Crystal  Case  Functional  Remark  Quadrupole coupling C_Q of ¹¹⁵In [MHz]
amorphous ternary oxide containing indium and zinc in a mole ratio of 2 to 1  In atom (bonded to 5 O; to 6 O without the defect; 2.49 Å from the defect) at an O vacancy holding one H (charge -1; as H on metal; the missing O was bonded to 4 In; nearest metals In at 1.7 Å, In at 2.4 Å, In at 2.5 Å, In at 2.5 Å and Zn at 2.8 Å)  LAK on r²SCAN geometries  such values missed their lab check, which had only other elements; a learned potential made the glass; it may ionize in a larger cell; metals trap two of the electrons, and in HSE06 such forms are almost never as stable as charge +1; includes a lasting rearrangement of the glass  283